First-principles data

An As substitutional on O (As$_{O}$) in monoclinic HfO$_{2}$ (No. 14) (charge +1, on the O site with 3 Hf at 2.04 to 2.14 Å, atom: Hf with 6 O at 2.08 to 2.23 Å and 1 As at 2.50 Å, 2.4 Å from the defect) was studied in r2SCAN ΔSCF (remark: such values missed their lab check, which had only other elements; the frozen core may make Hf's shifts 10 to 20% too large; less sure, as charge may have moved towards the hole), where its change in hafnium 4f binding energy from its perfect-crystal value equals -0.34 eV and its screening contribution to the Hf 4f binding-energy shift with respect to the pristine crystal equals -0.32 eV. A Hf atom (bonded to 6 O at 1.95 to 2.23 Å and 1 H at 2.43 Å; bonded to the added H; 1.1 Å into the monoclinic HfO2 from the interface) at interstitial H (charge -1; 0.8 Å into the amorphous SiO2 from the interface) in a stack of monoclinic HfO2(001) on amorphous SiO2 was studied in PBEsol ΔSCF on HSE06 geometries (remark: atoms' shifts narrowly missed their lab check; one small model of the interface; the frozen core made Hf's shifts 21% too large in test molecules), where its Hf 4f XPS chemical shift from the mean line inside the monoclinic HfO$_{2}$ layer of the defect-free stack equals -0.65 eV, its initial-state term of ΔE$_{B}$(Hf 4f) relative to the mean E$_{B}$ inside defect-free monoclinic HfO$_{2}$ equals -0.77 eV and its final-state (screening) contribution to the Hf 4f binding-energy shift with respect to the mean peak position inside the monoclinic HfO$_{2}$ without the defect equals 0.12 eV.